First-principles data

crystal	space group	system	method	remark	result
amorphous In-Ga oxide (In:Ga = 1:2)	-	O atom (bonded to 1 In and 2 Ga; 2.56 Å from the defect) at an O vacancy holding one H (charge -1; as H on metal; the missing O was bonded to 1 In and 2 Ga; nearest metals Ga at 1.6 Å, In at 1.7 Å, Ga at 2.1 Å, Ga at 3.2 Å and Ga at 3.8 Å)	DFT (r2SCAN)	such values missed their lab check; a learned potential made the glass; metals trap two of the electrons, and in HSE06 such forms are almost never as stable as charge +1	quadrupole coupling C_Q of ¹⁷O 4.22 MHz; field-gradient asymmetry η 0.85
4H-silicon carbide	P6<sub>3</sub>mc, no. 186	C–Mg defect pair (C<sub>Si</sub>–Mg<sub>Si</sub>), on the hexagonal site of Si and the quasi-cubic site of Si, net spin 2 μB at charge 0 and 1 μB at charge -1, in a metastable form at charge -1	DD-r2SCAN	the spin is unsure; the carrier changes its orbital on the way; from an extrapolated curve; such barriers missed their lab check, and real ones can be far lower	classical capture barrier from the configuration-coordinate curves (electron capture at charge 0) 2.44 eV
amorphous HfO<sub>2</sub> layer between (001)-oriented TaN electrodes with an additional 4.8 oxygen atoms per square nanometre	-	N atom (bonded to 4 Ta at 2.02 to 2.15 Å; 2.7 Å from the defect's centre; 0.4 Å into the electrode from the electrode's outer plane) at interstitial N (1.6 Å into the amorphous HfO2 from the electrode's outer plane) in a stack	r2SCAN ΔSCF	atoms' shifts narrowly missed their lab check; one small model of the interface; the stack has a lower, rebuilt form; includes a wider rearrangement of the stack	core-level N 1s binding-energy shift (relative to the same atom without the defect) -1.05 eV
amorphous multicomponent oxide with In, Ga and Zn cations in a mole ratio of 1:1:2	-	Zn atom (neighbours O at 1.93, 1.99 and 2.02 Å; H at 1.68 Å; nearest metal In at 3.09 Å; 1.68 Å from the defect) at an O vacancy holding one H (charge -1; as H on metal; the missing O was bonded to 2 In and 2 Zn; nearest metals Zn at 1.9 Å, In at 2.1 Å, Zn at 2.7 Å, In at 3.0 Å and Ga at 3.2 Å)	LAK on r2SCAN geometries	such values missed their lab check; a learned potential made the glass; metals trap two of the electrons, and in HSE06 such forms are almost never as stable as charge +1	quadrupole coupling C_Q of ⁶⁷Zn -20.4 MHz; field-gradient asymmetry η 0.33
supported Ru_4 cluster on surface-fluorinated α-Al<sub>2</sub>O<sub>3</sub>(0001) carrying 15.3 bridge-bonded F atoms/nm²	-	unreacted with the surface	HSE06+D3(BJ)//r2SCAN+rVV10	the same calculation in r2SCAN+rVV10 missed its lab check; its magnetic state differs between methods	energy of the heaped or upright form less the flat-lying form 0.06 eV
amorphous multicomponent oxide with In, Ga and Zn cations in a mole ratio of 2:1:2	-	In atom (bonded to 6 O; 3.27 Å from the defect) at interstitial H (charge -1; as H on metal; nearest metals Zn at 1.6 Å, Ga at 1.8 Å, In at 2.8 Å, In at 3.1 Å and In at 3.3 Å)	DFT (r2SCAN)	such values missed their lab check, which had only other elements; a learned potential made the glass; usually not the lowest form at this charge; the sign means little, as η is near 1	quadrupole coupling C_Q of ¹¹⁵In -148 MHz; field-gradient asymmetry η 0.90
Cu (copper)	Fm-3m, no. 225	(100) cleavage through a layer of substitutional In on Cu sites, 3.92 In per nm² or 1 per 4 primitive cells of the plane, neutral cell, cut between atomic planes 1.79 Å apart	DFT (r2SCAN)	-	rigid separation energy (at a rigid opening of 2.2 Å) 2.670 J/m²; rigid separation energy (rigidly separated, far apart) 2.957 J/m²
ZnF2(110)	-	ligand transfer F* + AlCl3 → Cl* + AlFCl2, which hands Cl to a top Zn atom (originally bonded to 5 F), 1.65 nm² cell	RPBE//r2SCAN+rVV10	r2SCAN+rVV10 missed its lab check on barriers; no saddle was found	activation barrier (from the adsorbed state) 0.76 eV
N dangling bond backed by three Ga, with the N replaced by S, near the Al<sub>2</sub>SiO<sub>5</sub>/GaN(0001) interface	-	1.2 Å into the GaN from interface 2, the N face, (000-1), of GaN against Al2SiO5	HISS	one site in one model; not checked against measurements	passivation reaction energy (negative if exothermic) exchanging atoms with orthorhombic S8 and N2 molecules (Fermi level at mid-gap of GaN) -1.98 eV
H-terminated Si(100)-(2×1), one H per dimer atom	-	etch step (*Si)Si(OH)3 + H2O(g) + H2O(g) → *SiH + H2O(g) + Si(OH)4(g) (H2O breaking the last Si-Si back bond, with a second H2O as the proton's relay; once the site has reacted with 2 H2O), 1.18 nm² cell	r2SCAN+rVV10	not checked against measurements	co-adsorption energy of both molecules before reaction (negative if bound) -1.03 eV; reaction energy (from the separated reactants to the separated products) -1.10 eV; reaction energy (from the separated reactants to the adsorbed products, before desorption) -1.88 eV; desorption energy of both gaseous products 0.78 eV
adsorbed 4-atom Fe cluster on hydroxylated monoclinic-phase HfO<sub>2</sub>(-111) carrying 2.3 terminal and 2.3 bridging OH per nm²	-	-	r2SCAN+rVV10	this method missed its lab check; reactions weren't searched for, so a lower one may exist	energy of a form that breaks surface bonds, relative to the lowest intact form -0.02 eV
near-interface O vacancy with 2 N substituted for 2 O beside it, for amorphous Al<sub>2</sub>O<sub>3</sub> on amorphous SiO<sub>2</sub>	-	0.6 Å into the amorphous Al2O3 from interface 1	TASK	one site in one model; the glass itself may hold the carrier; involves a charge at which two N have bonded as N2 or its anion; the defect moves or rebonds away from this site; includes a wider rearrangement of the stack; an unsure charge correction; the same calculation in HSE06 missed its lab check	transition level above valence band of amorphous Al2O3 (+3/0) 0.99 eV
extra Bi atom in porous organosilicate dielectric (SiCOH) with 2 CH3 : 3 Si	-	mean over cells' lowest sites	DD-PBE0 on r2SCAN geometries	not checked against measurements; the glass is a bond-switching model	transition level above valence band (+2/+1) 3.47 eV; transition level above valence band (+1/0) 4.83 eV; transition level above valence band (0/-1) 8.15 eV
TS3 of HF<sub>2</sub>⁻ attack on the Si-Si bond of the silicon cluster model Si(OH)<sub>3</sub>-SiH<sub>2</sub>F in aqueous solution	-	3 further explicit waters, etchant at 1 mol/L, associative path; at this point: H transfer	ωB97M-V/SMD//B3LYP-D4	-	intrinsic atomic orbital charge on the central Si 1.96 e; intrinsic atomic orbital charge on the leaving Si 0.50 e
reaction in water of the H<sub>2</sub>F<sub>3</sub>⁻ anion with the silicon nitride model compound Si(OH)<sub>2</sub>F-NHSiH<sub>3</sub> to break the Si–N bond	-	3 further explicit waters, etchant at 1 mol/L, associative path	ωB97M-V/C-PCM//B3LYP-D4	this method missed its lab check	Gibbs energy of the reactant complex relative to the separated reactants (25 °C) 8.7 kJ/mol; Gibbs energy of the first transition state relative to the separated reactants (Si-F forms and H transfer, 25 °C) 51.0 kJ/mol; Gibbs energy of the intermediate relative to the separated reactants (adduct, 25 °C) -8.1 kJ/mol; Gibbs energy of the second transition state relative to the separated reactants (Si-N breaks, 25 °C) -3.5 kJ/mol; Gibbs energy of the product complex relative to the separated reactants (25 °C) -22.3 kJ/mol
diamond-cubic germanium	Fd-3m, no. 227	substitutional Te, neutral, 1e20 defects/cm³	PBEsol (partly with r2SCAN force constants) + T-matrix and Boltzmann transport	the same calculation in r2SCAN missed its lab check; from a small supercell, whose images affect the defect strongly; the host's gap nearly or wholly closes in this functional; the force constants are rough	lattice thermal conductivity at 200 K 48.3 W/(m K); lattice thermal conductivity at 400 K 26.2 W/(m K); lattice thermal conductivity at 600 K 17.7 W/(m K)
zinc-blende GaP	F-43m	Mg on Ga's site next to a vacancy of P, charge -3, spin 1/2, about Cs symmetry, nucleus: P with 4 Ga at 2.35 to 2.51 Å, 2.51 Å from the atom with the most spin, mean of 2 alike	r2SCAN on HSE06 geometries	-	net spin on the atom (in its Voronoi cell) 0.084 electrons
In<sub>2</sub>O<sub>3</sub> (amorphous)	-	O atom (neighbours In at 2.15 Å (which has 5 O), In at 2.16 Å (5 O), In at 2.27 Å (4 O), In at 2.33 Å (6 O); 2.94 Å from the defect) at an O vacancy (charge 0; the missing O was bonded to 3 In; nearest metals In at 1.9 Å, In at 2.0 Å, In at 2.3 Å, In at 2.5 Å and In at 3.4 Å)	HSE06 on r2SCAN geometries	such values missed their lab check; a learned potential made the glass; it may ionize in a larger cell; includes a lasting rearrangement of the glass	quadrupole coupling C_Q of ¹⁷O -2.07 MHz; field-gradient asymmetry η 0.15
gas-phase dissociative electron attachment e⁻ + NbCl5(NHMe2) → NbCl5⁻ + HNMe2	-	-	ωB97M-V//ωB97X-D3(BJ)	not checked against measurements	thermochemical threshold energy at 0 K -2.19 eV
reaction Mo(CH2CHCH2)Cp(CO)2* + O* → Mo(cyclo[CCHCHCHCH])(CH2CHCH2)(CO)2* + OH* on Mo(111)	-	-	optB88-vdW//rev-vdW-DF2	the same calculation in rev-vdW-DF2 missed its lab check	activation barrier from the separately adsorbed reactants 0.77 eV
interstitial H in amorphous In-Hf-Zn-O with an In:Hf:Zn atomic ratio of 3:1:2	-	mean over samples	DD-PBE0 + transition-state theory with r2SCAN prefactors	a learned potential made the glass; the activation energy is too high, to judge by measurements on In-Ga-Zn oxides	log10 of the defect's diffusivity in cm²/s (charge +1, at 100 °C) -18.8; log10 of the defect's diffusivity in cm²/s (charge +1, at 200 °C) -15.1; log10 of the defect's diffusivity in cm²/s (charge +1, at 300 °C) -12.7; log10 of the defect's diffusivity in cm²/s (charge +1, at 400 °C) -11.1
gaseous BH2Me	-	name: methylborane	binary-encounter-Bethe (BEB) theory on Hartree-Fock orbitals with an ωB97M-V threshold	this method missed its lab check	peak total electron-impact ionization cross section 5.69 Å²
(CH3)2NNH2 adsorbed on the MeCp-precovered Rh(111) surface (1.9 MeCp/nm²)	-	A = 1.57 nm²	rev-vdW-DF2	-	net Bader charge on the adsorbate 0.12 e; work function change on adsorption -0.13 eV; highest harmonic wavenumber of the adsorbate 3197 cm-1
non-defective Hf-O bond near the HfO<sub>2</sub>-on-Si(001) interface	-	1.7 Å into the amorphous HfO2 from interface 1, the upper (001) face of Si against HfO2, total charge 0, reaction: among the atoms of Hf-O + H2O, a step that breaks Si-O, Hf-O and O-H and forms Si-O, Si-O and O-H	r2SCAN+rVV10	one path at one site in one model; not checked against measurements	energy of the initial state relative to the neutral site alone and H2O in the gas -0.04 eV; energy of the final state relative to the neutral site alone and H2O in the gas 1.38 eV
bare (0001) β-Si<sub>3</sub>N<sub>4</sub>	-	F atom (bonded to S; one of 5 alike) of intact adsorbed SF6, coverage 0.67 per nm²	r2SCAN on r2SCAN+rVV10 geometries	the surface is metastable, as it has a lower form; at best metastable, as a reacted form is lower	Bader charge of F (ground state) -0.66 e; range of the initial-state F 1s shifts over the like atoms (highest less lowest) 0.21 eV
the reaction Al(CH3)2Cl* → Al(CH3)Cl* + CH3* on Al-terminated Al3Ti(110) precovered with 15.0 F per nm²	-	1.4 nm² cell	harmonic transition-state theory on r2SCAN+rVV10//rev-vdW-DF2	the same calculation in rev-vdW-DF2 missed its lab check on clean surfaces' barriers; the layer has a lower arrangement that the search missed; the barrier may be too high, as the path starts above the reactants' lowest state; the surface itself rearranges; the layer rearranges into a higher form than its reference, and a lower one may exist; may include a further rebuilding of the surface; may be too fast, as any rise to the separated fragments isn't counted	log10 of the reaction probability per collision from the gas (300 °C, if the layer doesn't block it) -8.8
BP (F-43m) with a substitutional carbon concentration of 2.7×10²¹ cm⁻³ (6.25% of the phosphorus sublattice)	-	periodic array of neutral dopants, at the undoped r2SCAN lattice, no spin-orbit coupling	TASK on r2SCAN geometries	the same calculation in HSE06 missed its lab check	calculated change in the band gap on doping (between the host-like band edges) 0.015 eV
wurtzite zinc oxide	-	S–S defect pair (S<sub>O</sub>–S<sub>O</sub>), in its lowest form at each charge	DD-r2SCAN	not checked against measurements	lowest principal value of the elastic dipole (positive if it expands the crystal) (charge +2, Fermi level at the valence band top) 20.8 eV; middle principal value of the elastic dipole (positive if it expands the crystal) (charge +2, Fermi level at the valence band top) 30.4 eV; highest principal value of the elastic dipole (positive if it expands the crystal) (charge +2, Fermi level at the valence band top) 32.8 eV
H/W(110) at a coverage of 21.2 atoms/nm²	-	recoil ejection of W from the surface, kick along the outward normal to the W atom, which has 10 W-W and 4 W-H bonds to the surface and lies 1.21 Å below the highest atom, 0.85 nm² cell at 0 K, one trajectory after a recoil of 10.82 eV, the departing fragment being the kicked atoms with any ligands that hung on them, less any that have broken away	r2SCAN molecular dynamics	-	force pulling the departing fragment back (at 16.19 fs) 3.34 eV/Å; force pulling the departing fragment back (at 33.79 fs) 3.72 eV/Å; force pulling the departing fragment back (at 51.39 fs) 3.17 eV/Å; force pulling the departing fragment back (at 73.39 fs) 3.35 eV/Å; force pulling the departing fragment back (at 99.79 fs) 3.38 eV/Å; force pulling the departing fragment back (at 137.19 fs) 3.61 eV/Å
amorphous multicomponent oxide with In, Ga and Zn cations in a mole ratio of 5:1:6	-	In atom (neighbours O at 2.04, 2.14, 2.15 and 2.23 Å; H at 1.81 Å; nearest metal Zn at 3.10 Å; 1.81 Å from the defect) at an O vacancy holding one H (charge -1; as H on metal; the missing O was bonded to 3 In and 1 Ga; nearest metals In at 2.2 Å, In at 2.6 Å, Ga at 2.7 Å, In at 2.8 Å and In at 3.3 Å)	HSE06 ΔSCF on r2SCAN geometries	not checked against measurements; a learned potential made the glass; it may ionize in a larger cell; metals trap two of the electrons, and in HSE06 such forms are almost never as stable as charge +1; without the cell's charged background, about 0.2 eV higher per unit of positive charge	core-level In 3d binding-energy shift (relative to its element's mean in the defect-free film) -0.22 eV
amorphous indium-zinc oxide (1:2 In:Zn)	-	O atom (bonded to 4 Zn; 3.17 Å from the defect) at an O vacancy (charge +2; the missing O was bonded to 1 In and 3 Zn; nearest metals Zn at 2.3 Å, In at 2.4 Å, Zn at 2.8 Å, Zn at 2.9 Å and Zn at 3.0 Å)	DFT (r2SCAN)	not checked against measurements; a learned potential made the glass; without the cell's charged background, about 0.2 eV higher per unit of positive charge; with the core hole its sign may differ	initial-state O 1s binding-energy shift (relative to its element's mean in the defect-free film) 0.29 eV; initial-state O 1s binding-energy shift (relative to the same atom without the defect) 0.55 eV
amorphous indium-gallium oxide (3:1 In:Ga)	-	metal with the most spin at an O vacancy holding one H (charge 0; with one electron trapped on metals)	LAK on r2SCAN geometries	not checked against measurements; a learned potential made the glass; the isotropic part lacks core polarization; such forms are almost never the stable ones; most sites may ionize in a larger cell	isotropic ¹¹⁵In hyperfine coupling (mean over 4 sites where that is In) 4394 MHz; isotropic ¹¹⁵In hyperfine coupling (lowest of 4 sites where that is In) 2520 MHz; isotropic ¹¹⁵In hyperfine coupling (highest of 4 sites where that is In) 7021 MHz; scatter (1σ) of the isotropic ¹¹⁵In hyperfine coupling (over 4 sites where that is In) 1892 MHz